Computed values

crystal, symmetry, functional, remark, result
MgSc2CSn, P4/mmm, HSE06, doubtful: it includes the strain energy of another functional's geometry, formation energy -0.68 eV per atom
MnGeCl4, C2/m, rVV10, without LO-TO splitting, highest zone-center phonon 228 cm⁻¹
Zn4RhIrSr2, Amm2, PET-OMAD-S (machine-learned potential), -, shear modulus (Hill average) 24.01 GPa; Young's modulus (Hill average) 62.33 GPa; Poisson's ratio (Hill average) 0.298; longitudinal speed of sound in a polycrystal 3.375 km/s; transverse speed of sound in a polycrystal 1.810 km/s; elastic Debye temperature 219.0 K
RuPd3Co2Si3, Amm2, PET-OMat-S (machine-learned potential), without LO-TO splitting, highest zone-center phonon 393 cm⁻¹